Simulation summary

According to PBE, In₂Ga₃AlN₆ [Cm] has an orientationally averaged effective hole mass (harmonic average) of 0.353 m_e.
According to PBEsol, BaAl2SnO6 [R32] (remark: doubtful: the gap is so narrow that the bands may be inverted) has an orientationally averaged effective hole mass (harmonic average) of 1.144 m_e.
At the LDA level, Ga₃AlP₄ [P3m1] (uniaxially strained by +2% along [0001], zero transverse strain) shows an orientationally averaged effective hole mass (harmonic average) of 0.266 m_e, a strain energy of 4.660 meV/atom and a longitudinal stress in uniaxial tension (+) or compression (−) of 3.672 GPa.
At the PBE level, MgZnO₂ [R3̄m] shows an orientationally averaged effective hole mass (harmonic average) of 1.168 m_e.